dangling bond of N3≡Ga• type near the Si3N4 interface with both polar faces of Al0.25Ga0.75N, 0.6 Å into the Al0.25Ga0.75N from interface 1, the metal face, (0001), of Al0.25Ga0.75N against Si3N4, total charge +1, reaction: Ga-H + H on an anion → bare Ga + H2; HISS + transition-state theory with a kT/h prefactor (remark: one path at one site in one model; not checked against measurements); common logarithm of the forward rate coefficient in s⁻¹, with zero-point correction, at 125 °C -3.7; common logarithm of the forward rate coefficient in s⁻¹, with zero-point correction, at 400 °C 3.3; log10 of the reverse-reaction rate per second with zero-point vibrational energy correction, 125 °C 6.8; log10 of the reverse-reaction rate per second with zero-point vibrational energy correction, 400 °C 9.5
Ru (0001), bare, reaction [C6H15O3Si]* + Ru(PhEt)(Et-chd) → [C6H15O3Si]Ru(PhEt)* + Et-chd (Ru(PhEt)(Et-chd) = (1-ethyl-1,4-cyclohexadiene)(ethylbenzene)ruthenium) at a full inhibitor layer of trimethoxy(propyl)silane (bound by Si(nPr)(OMe)3 → SiC6H15O3* + ½ H2; 1.9 per nm²), 1.57 nm² supercell, gas pressure 10 Pa; transition-state theory on rev-vdW-DF2//r2SCAN+rVV10 (remark: not checked against measurements; a spectator ligand has slipped on or left its metal; from a constrained structure, not a true saddle; the products lie above the transition state; with estimated vibrations); log10 of net reaction events per site per second at 150 °C, disregarding competing reactions -25.2; log10 of net reaction events per site per second at 250 °C, disregarding competing reactions -20.3; log10 of net reaction events per site per second at 350 °C, disregarding competing reactions -17.0
Hf0.5Zr0.5O2:Ga,Ta (12.5 and 12.5 cat%, respectively) in the monoclinic P21/c phase, relaxed lattice parameters and positions (zero stress), one Hf12Zr12Ga4Ta4O64 SQS, no configurational averaging; GGA-PBEsol; average clamped static dielectric constant 20.8; smallest eigenvalue of the static ε_r tensor at zero strain change 17.5; intermediate principal value of the clamped static dielectric tensor 21.5; ε_max^S (static, largest principal value) 23.3
amorphous Al2O3 with 7.2 F/nm², ligand transfer F* + SnCl4 → Cl* + SnFCl3, which hands Cl to a top Al atom (originally bonded to 2 O and 2 F), cell area 1.11 nm²; HSE06-D3(BJ)//r2SCAN+rVV10 (remark: r2SCAN+rVV10 missed its lab check on barriers; a higher saddle may lie on the way; a lower path may exist; one patch of a glass that a learned potential made; the surface is metastable, as it has a lower form); intrinsic barrier from the adsorbed state 0.81 eV; transition-state energy vs. reactants at infinite separation 0.02 eV; backward barrier from the adsorbed product state 0.64 eV; E_a,overall (largest rise from any state to a later one, incl. desorption) 1.34 eV
non-crystalline SiO2 with free OH at an areal density of 1.4 nm⁻², etch step (*O)3Si(OH) + HF(g) → (*O)2SiF(OH) + *OH (HF breaking the Si-O back bond, with a neighbouring group of the surface as the proton's relay), initial d(Si-O) = 1.62, 1.64, 1.64, 1.66 Å at the reacting Si, 1.64 Å bond broken, cell area 1.45 nm²; r2SCAN+rVV10 (remark: one patch of a glass that a learned potential made; one site of one small amorphous model; the surface is metastable, as it has a lower form); vacuum-aligned HOMO level of the starting slab -8.00 eV; vacuum-aligned LUMO level of the starting slab -2.21 eV
reaction Ni(EtCp)2(g) + 3 AlH(CH3)2(g) → NiAl(s) + 2 Al(CH3)3(g) + 2 cyclo[C(CHCH3)CHCHCHCH](g) + 5/2 H2(g); ωB97M(2) with measured sublimation enthalpies and rev-vdW-DF2's formation energy of the solid (remark: the same calculation in ωB97M-V missed its lab check); heat of reaction at 298 K (ΔH) -0.06 eV
amorphous In-Ga-Zn oxide (In:Ga:Zn = 3:1:2), O atom (bonded to 1 In, 1 Ga and 1 Zn; 2.88 Å from the defect) at an O vacancy (charge +2; the missing O was bonded to 1 In, 1 Ga and 2 Zn; nearest metals Zn at 2.3 Å, In at 2.7 Å, Zn at 2.7 Å, Ga at 2.9 Å and Ga at 3.3 Å); HSE06 on r2SCAN geometries (remark: such values missed their lab check; a learned potential made the glass); ¹⁷O NMR quadrupolar coupling parameter C_Q 3.75 MHz
zinc-blende gallium arsenide (space group #216), Al atom occupying a Ga lattice site, 1 × 10²⁰ neutral defects per cubic centimeter; r2SCAN + T-matrix and Boltzmann transport (remark: this method missed its lab check); lattice thermal conductivity suppression (1 − κ_L/κ_L,0) at 300 K 14 %; excess thermal resistivity at 300 K 3.7 m K/kW